Computed values

We ran r2SCAN+rVV10 on a ferroelectric Pca2_1 Hf0.5Zr0.5O2(001) film sandwiched between O-terminated RuO2(100) electrodes under short-circuit conditions (8 cation planes thick, ordered alloy, rutile RuO2 strained to fit the film, abrupt single-domain model, polarization counted from cubic fluorite, with 1/2 O added for each outermost cation at its top interface, polarized toward the top interface, at the interface that the polarization points toward) (remark: not checked against measurements; the film reconstructed here) and found that its areal density of contacts from the film's Zr to the electrode's O is 5.0 per nm², its shortest length of contacts from the film's Zr to the electrode's O is 2.22 Å, its mean length of contacts from the film's Zr to the electrode's O is 2.35 Å, its areal density of contacts from the film's Zr to the electrode's Ru is 7.6 per nm², its shortest length of contacts from the film's Zr to the electrode's Ru is 2.86 Å and its mean length of contacts from the film's Zr to the electrode's Ru is 3.41 Å.